We ran r2SCAN meta-GGA on Zn2ZrHf [P4/mmm, no. 123] and found that its second-order elastic constant C11 is 212 GPa, its second-order elastic constant C12 is 46.8 GPa, its second-order elastic constant C13 is 101 GPa, its second-order elastic constant C33 is 157 GPa, its second-order elastic constant C44 is 82.8 GPa and its second-order elastic constant C66 is 27.8 GPa.
When Ir2Ca13 [P-1, no. 2] is calculated with r2SCAN meta-GGA, the second-order elastic constant C24 is -0.6 GPa, the second-order elastic constant C25 is -1.0 GPa, the second-order elastic constant C26 is -2.2 GPa, the second-order elastic constant C34 is 0.0 GPa, the second-order elastic constant C35 is 1.5 GPa and the second-order elastic constant C36 is 1.1 GPa.
We ran r²SCAN+U on MnMgLa2O6 [C2/m, no. 12] and found that its second-order elastic constant C44 is 64.0 GPa, its second-order elastic constant C55 is 101 GPa, its second-order elastic constant C66 is 37.8 GPa, its second-order elastic constant C15 is -9.6 GPa, its second-order elastic constant C25 is -7.5 GPa and its second-order elastic constant C35 is -10.7 GPa.
We ran r²SCAN+rVV10 on GeSeF [C2/m, no. 12] and found that its second-order elastic constant C44 is 10.9 GPa, its second-order elastic constant C55 is 5.4 GPa, its second-order elastic constant C66 is 10.5 GPa, its second-order elastic constant C15 is 1.8 GPa, its second-order elastic constant C25 is -2.5 GPa and its second-order elastic constant C35 is -6.6 GPa.
When IrNiY2Si4 [Amm2, no. 38] is calculated with r2SCAN meta-GGA, the second-order elastic constant C44 is 68.7 GPa, the second-order elastic constant C55 is 73.3 GPa and the second-order elastic constant C66 is 56.3 GPa.
When CrPdTe4 [C2/m, no. 12] is calculated with r²SCAN+rVV10, the second-order elastic constant C11 is 50.7 GPa, the second-order elastic constant C12 is 38.3 GPa, the second-order elastic constant C13 is 32.3 GPa, the second-order elastic constant C22 is 91.3 GPa, the second-order elastic constant C23 is 30.8 GPa and the second-order elastic constant C33 is 79.6 GPa.
We ran r2SCAN meta-GGA on In4MgCa5 [P4/mmm, no. 123] and found that its second-order elastic constant C11 is 49.2 GPa, its second-order elastic constant C12 is 28.4 GPa, its second-order elastic constant C13 is 29.0 GPa, its second-order elastic constant C33 is 46.4 GPa, its second-order elastic constant C44 is 38.6 GPa and its second-order elastic constant C66 is 36.3 GPa.
We ran r2SCAN meta-GGA on Pb2NbO8Se2Cl [P21, no. 4] and found that its second-order elastic constant C46 is 10.0 GPa.